DFT results

When a Cl atom (bonded to 3 Mo of the surface; one of 2 alike) of reacted TaCl5 (split into Cl3Ta (on Mo) and 2 × Cl (on Mo)) on bare (110)-oriented molybdenum surface (0.89 nm⁻² coverage) is calculated with r²SCAN on r²SCAN+rVV10 geometries (remark: other products may be lower), the Bader charge of Cl (ground state) is -0.64 e, the Bader charge of Cl (with the core hole, counting its charge) is -0.12 e and the adsorbate's gain of Bader electrons with the core hole (which overstates the charge transfer) is 0.56.